DFT results

## Y3AlN2 (space group P63/mmc)
r²SCAN+rVV10 results
calculated E_gap: 0.0 eV